Simulation summary

amorphous Ga2O3 (a-Ga2O3), O atom (bonded to 2 Ga; to 3 Ga without the defect; 2.53 Å from the defect) at an O vacancy (charge +2; the missing O was bonded to 3 Ga; nearest metals Ga at 2.4 Å, Ga at 2.5 Å, Ga at 2.7 Å, Ga at 3.1 Å and Ga at 3.7 Å) / r²SCAN (remark: such values missed their lab check; a learned potential made the glass; includes a lasting rearrangement of the glass) / C_Q(¹⁷O): 4.90 MHz / asymmetry parameter η of the electric field gradient tensor: 0.65
Cu at the coincidence interface of Rh(111) with two sheets of graphene, one solute atom per 0.81 nm², matched at 13:16 surface cells, rotated by 13.9°, graphene strained by -1.6% and -1.6% / RPBE+D4 (remark: the same calculation in r2SCAN missed its lab check; an idealized interface, with no sites tried inside the graphene; its dispersion energy is unsure; its electronic state is unsure) / segregation-induced change in the ideal work of separation per solute atom left on the graphene side (Rice-Wang, negative = embrittling): 3.57 eV